Simulation summary

With LDA, we obtain for Co$_{2}$Al$_{2}$SiGe [Imma] (remark: doubtful: it includes the strain energy of another functional's geometry) an energy of mixing from CoAlGe and CoAlSi in the P4/nmm structure of 4.656 meV/atom.